Calculated properties

Compound & Space group & Functional & Remark & Enthalpy of formation [eV atom⁻¹] \\
\hline
Ta$_{2}$NbRu intermetallic & #225 & rev-vdW-DF2 & - & -0.28 \\
CdHg6Te7 & R3m & SG4 & doubtful: it includes the strain energy of another functional's geometry & -0.15 \\
titanium silver telluride (TiAg$_{3}$Te$_{4}$) & #215 & DFT (r2SCAN) & - & -0.34 \\
ordered Mg$_{0.5}$Cd$_{0.5}$S$_{0.75}$Te$_{0.25}$ & #160 & DFT (PBEsol) & - & -0.85 \\